When La on Al's site next to Zr on Al's site in alpha-Al2O3 [R-3c] (charge -1, spin 1, about C1 symmetry, nucleus: Al with 6 O at 1.83 to 2.03 Å, 3.53 Å from the atom with the most spin) is calculated with PBEsol on HSE06 geometries (remark: the isotropic part lacks core polarization), the isotropic ²⁷Al hyperfine coupling a is 14.5 MHz and the axial ²⁷Al hyperfine coupling b (A∥ = a + 2b) is 0.66 MHz. We ran r²SCAN on HSE06 geometries on Ti on Al's site next to Zr on Al's site in wurtzite AlN [P63mc] (charge +1, spin 1/2, about Cs symmetry, nucleus: Al with 4 N at 1.88 to 1.93 Å, 3.0 Å from the atom with the most spin) (remark: the isotropic part lacks core polarization) and found that its isotropic ²⁷Al hyperfine coupling a is 24.0 MHz and its axial ²⁷Al hyperfine coupling b (A∥ = a + 2b) is 1.08 MHz.